BEEF-vdW gives Li2MgGa intermetallic (Fm-3m, No. 225) a calculated electronic band gap of 0.00 eV.